TM gives S5Se3Ta4 in Cm (ordering with Cm symmetry, 50% of pairs unlike) (remark: doubtful: it includes the strain energy of another functional's geometry) an energy per atom referenced to the Cm-ordered phase with 58% unlike pairs of 1.206 meV per atom. hybrid DFT (HSE06) gives HgZnSe2 in Cm (remark: doubtful: it includes the strain energy of another functional's geometry) an energy per atom referenced to the Cm-ordered phase with 58% unlike pairs of 16.25 meV per atom. DFT (LDA) predicts that Al2As5BGa2 in P1 (ordering with P1 symmetry, 63% of pairs unlike) (remark: doubtful: it includes the strain energy of another functional's geometry) has an energy per atom referenced to the Cm-ordered phase with 58% unlike pairs of 0.894 meV per atom. HSEsol predicts that Hg5Se4Te4Zn3 in P3m1 (ordering with Cm symmetry, 50% of pairs unlike) (remark: doubtful: it includes the strain energy of another functional's geometry) has an energy per atom referenced to the Cm-ordered phase with 58% unlike pairs of -7.438 meV per atom.